Computed values

According to DFT-r2SCAN, tetragonal Sr2TiRuO6 (P4/mmm, tetragonal) (remark: doubtful) has a spin polarisation near the Fermi level of -83.79 % and a largest spin moment on one atom of 1.412 μB.
According to PW91, Ruddlesden-Popper Sr2TiO4 ((110) plane strained biaxially by -1%) has an energy relative to the unstrained cell of 2.350 meV/atom and a mean in-plane stress, positive in tension of -2.735 GPa.
According to DFT-r2SCAN, tetragonal NiFe (I41/amd, tetragonal) has a net magnetic moment of 1.8 μB per atom. Experiment gives Fe0.5Ni0.5 (alloy, Fm-3m) a saturation moment per atom of 1.56 μB (single crystal, 300 K, disordered, volume magnetization).
According to DFT-HSE06, triclinic Na4CuPdF8 (P-1, triclinic) (+1.6% (100) biaxial strain, out-of-plane dimension fixed) has a calculated band gap of 3.4 eV.